Simulation summary

Compound  Space group  Case  Method  Remark  Volume [Å³/atom]
RhCuSbAs  #156  -  PBEsol  -  17.5
SrMgH4  #36  at 6 GPa  SevenNet-l3i5 (machine-learned potential)  -  11.0
InGa4AlP6  #146  +2% biaxial strain in the (0001) plane  r2SCAN+D3(BJ)  -  21.5
Sn2Pb3Si3  #6  -  PBE  doubtful: it relaxed to a cell whose proportions differ from the given one's by over 8%  31.6
CrMn3Ge4  #146  -  PBE  -  13.5
Ba2AgSb  #225  +3% biaxial strain in the (001) plane  optB88-vdW  -  38.7
Cs2RbI3  #139  -  PBEsol  -  53.5
NbMoGe2Si2  #6  +0.75% biaxial strain in the (001) plane  PET-OMat-S (machine-learned potential)  -  16.0